DFT results

DFT (r2SCAN) gives H_i in amorphous InGaZnO<sub>4</sub> (charge state -1, H forms a hydroxyl on an O with one Zn (1.93 Å) and two In neighbours (2.25, 2.33 Å), nearest other O 2.25 Å from H) (remark: a learned potential made the glass; this method's wavenumbers just missed their lab check) a harmonic O-H stretch wavenumber of 3609 cm-1, a O-H bond length of 0.973 Å and a Bader charge of H of 0.60 e.